Calculated properties

- Ta5Rh4Pd (P4/mmm), (101) surface, 5.6 Å film: HSE03 (remark: doubtful: it includes the strain energy of another functional's geometry) surface energy 2.71 J/m²
- Ba2OTe (P4/nmm), Br substituting for O, 1 in 8: PBEsol (remark: doubtful) total magnetization of the cell 0.181 μ_B, maximum local spin moment 0.003 μ_B
- Fe4Al3Si (P4/mmm), (110) surface, 4.0 Å film: PBEsol net magnetization 0.87 μ_B/atom
- CaLaNiCu (Amm2), (110) surface, thickness t = 8.5 Å: LDA calculated band-gap energy 0.00 eV
- VNbCSn (P-3m1), zirconium-for-vanadium substitution, substitution level 1/8: PET-OMat-S (machine-learned potential) substitution energy -0.53 eV
- MnPd2In (Fm-3m): PBEsol calculated band-gap energy 0.00 eV
- UFe3B2 (P6/mmm), neutral vacancy on the uranium sublattice, pure-element reservoirs, 36-atom supercell: MACE-MPA-0 (machine-learned potential) E_form 3.39 eV
- IrGaO4 (I4_1md), neutral oxygen self-interstitial, pure-element reservoirs, 24-atom supercell: PBEsol E_form 3.06 eV
- BaHg2AlGe (C2): PBEsol DOS within ~0.4 eV of E_F 0.323 states/eV per atom
- Mn3V2PtC2 (Cm): r2SCAN (remark: doubtful: the cell and its end members may not have kept one structure) enthalpy of mixing ΔH_mix from the Immm end members V5PtC2 and Mn5PtC2 -17.37 meV atom⁻¹
- SnGe5Si8 (R3m), neutral tin antisite on the germanium site (site 1 of 5), 42-atom supercell: HSE06 DOS within ~0.4 eV of E_F 0.051 states/eV per atom
- PtCu2Al (I-4m2), (100) surface, thickness t = 3.7 Å: HSE06 calculated band-gap energy 0.00 eV